Calculated properties

Task: estimate the r2SCAN with HSE06 band edges result for a vacancy on the O sublattice in Ca3SbBO3 in P6_3/mmc, #194 (at the allowed chemical potentials that minimize its formation energy).
Answer: formation energy with Fermi level at valence band top (charge +2) 0.41 eV, formation energy with Fermi level at valence band top (charge +1) 0.83 eV, formation energy with Fermi level at valence band top (charge 0) 1.59 eV, formation energy with Fermi level at valence band top (charge -1) 4.59 eV and formation energy with Fermi level at valence band top (charge -2) 7.90 eV

Q: What does r2SCAN give for Ca2PtRhO6(001) surface in C2/m, #12 (O termination above Pt, from the bulk band edges)?
A: The ionization potential is 6.06 eV.

Task: estimate the r2SCAN+rVV10 result for In2SbAs(112) surface in P-4m2, #115 (In2SbAs termination above In2SbAs).
Answer: tensile surface stress averaged over directions 0.5 N/m

Q: What does r2SCAN+rVV10 with HSE06 band edges give for Nd on Pt's site in Rb2PtCl6 in Fm-3m (in the growth that favours it most)?
A: The formation energy with Fermi level in mid gap is 2.03 eV.